First-principles data

gas-phase formation of RuH₃Cl and HCl from RuH₂Cl₂ and H₂ by protonolysis by ωB97X-D3(BJ) (remark: a species has a lower, rearranged form; a species is a high-lying singlet, not what would really form) -> length of the newly formed Ru–H bond in the first product 1.52 Å, Mayer bond order of the first product's new ruthenium–hydrogen bond 0.82, Hirshfeld atomic charge of ruthenium in product 1 0.36 e
exchange reaction RuCl₄(g) + AlH(CH₃)₂(g) → RuHCl₃(g) + Al(CH₃)₂Cl(g) by ωB97X-D3(BJ) (remark: a ground state's spin is unsure) -> length of the newly formed Ru–H bond in the first product 1.52 Å, Mayer bond order of the first product's new ruthenium–hydrogen bond 0.95, Hirshfeld atomic charge of ruthenium in product 1 0.44 e
exchange reaction RuCl₄(g) + SiH(CH₃)₃(g) → RuHCl₃(g) + SiCl(CH₃)₃(g) by ωB97X-D3(BJ) (remark: a ground state's spin is unsure) -> length of the newly formed Ru–H bond in the first product 1.52 Å, Mayer bond order of the first product's new ruthenium–hydrogen bond 0.95, Hirshfeld atomic charge of ruthenium in product 1 0.44 e